crystal  symmetry  case  method  remark  surface energy [J/m2]
BeHgS2  Pmn21  (100) surface, 7.4 Å film  PET-OMat-S (machine-learned potential)  -  0.18
(100) tetragonal Ni2HfGe2 surface  P4/nmm  7.5 Å thick  LDA  doubtful: it includes the strain energy of another functional's geometry  1.88
(010) monoclinic PdNiGe2 surface  P21/m  5.3 Å thick  GGA-PBEsol  -  1.44
Cs2PbF6  P-3m1  (11-20) surface, 12.8 Å film  HSE  -  0.23
(110) tetragonal TaPd5Al4 surface  P4/mmm  6.3 Å thick  optPBE-vdW  doubtful: it includes the strain energy of another functional's geometry  1.40
(110) monoclinic CdSbSe2I surface  C2/m  7.9 Å thick  rev-vdW-DF2  doubtful: it includes the strain energy of another functional's geometry  0.32
(100) orthorhombic iridium diboride surface  Pmmn  7.8 Å thick  GGA-PBEsol  -  2.14
Sc2PAs  R-3m  (11-20) surface, 3.8 Å film  MACE-MPA-0 (machine-learned potential)  -  1.12
α-GaBr2  Pnna  (001) surface, 5.0 Å film  WC  doubtful: it includes the strain energy of another functional's geometry  0.06
MgAg2GeO4  I-4  (100) surface, 7.5 Å film  MACE-MPA-0 (machine-learned potential)  -  0.87
Bi2CuO4  I4/mmm  (100) surface, 3.9 Å film  LDA  doubtful: it includes the strain energy of another functional's geometry  0.99
(100) tetragonal Ti4MoN4 surface  I4/m  9.9 Å thick  r²SCAN  -  2.43